LDA on r2SCAN+rVV10 geometries run on free-standing (110)-cut membrane of rutile-structured TiO₂ (P42/mnm) comprising 4 cationic layers, 2×1 surface cell, 1 × (3 oxygen atoms replaced by 2 nitrogen atoms) on each face per 38 Å² cell (remark: not checked against measurements; these methods wrongly put other TiO2 phases below rutile) finished: E_rel (ref. bulk P42/mnm rutile + free NH₃ + free H₂O, T = 0 K) = 819.8 meV per cation